At the DFT (PBEsol) level, Pt replacing Ni in La2 Ni1 Y1 (space group #99) (1 in 8) shows a substitutional energy of -1.6 eV.
At the MACE-MPA-0 (machine-learned potential) level, W replacing Pu in H2 Pu1 (space group #225) (1 in 8) (remark: not the ground state) shows a substitutional energy of 2.4 eV.
According to r2SCAN+D4, Zn replacing Al in rhombohedral LaAlO₃ (space group #167) (1 in 14) has a substitutional energy of 6.7 eV.
At the r2SCAN meta-GGA level, Sc replacing Mg (site 1 of 2) in Mg2 O4 Si1 (space group #164) (1 in 8) shows a substitutional energy of 0.1 eV.